Within r2SCAN+rVV10, MgCsSb in No. 129 is found to have an atomic volume of 35.7 Å³/atom.

Within HSE06 with spin–orbit coupling, ZnBaSi in No. 194 is found to have an undoped Seebeck coefficient α at room temperature (scattering rate ∝ DOS) of 9 μV K⁻¹, an undoped Seebeck coefficient α at 600 K (scattering rate ∝ DOS) of 12 μV K⁻¹ and an undoped Seebeck coefficient α at 900 K (scattering rate ∝ DOS) of 12 μV K⁻¹.